Simulation summary

PBEsol+SOC predicts that AlCaIr₂Nb (F222) has a volume of 18.9 Å³/atom. r2SCAN+SOC gives Co₂NiW (P4/mmm) (remark: doubtful: the average over energy may be far from the value at the Fermi level itself, and can even change the other way) a density of states within about 0.4 eV of the Fermi level of 0.803 states/eV per atom.